2H-silver cobalt oxide in P63/mmc, biaxially strained by +0.75% in the (0001) plane
functional: SevenNet-0 (machine-learned potential)
elastic strain energy: 0.980 meV/atom
average in-plane normal stress (+ tensile, − compressive): 1.764 GPa

AlGaInSb3 in P3m1, +2.25% uniaxial strain parallel to [1-100]
functional: r2SCAN
elastic strain energy: 3.657 meV/atom
uniaxial normal stress (compression negative): 1.673 GPa

LiCaAlP2 in Pmmm, -2.25% biaxial strain in the (001) plane
functional: LDA
remark: doubtful
elastic strain energy: 6.756 meV/atom

Nb6InPb in Pm-3, -1.5% biaxial strain in the (001) plane
functional: PET-OMAD-S (machine-learned potential)
elastic strain energy: 6.071 meV/atom
average in-plane normal stress (+ tensile, − compressive): -3.603 GPa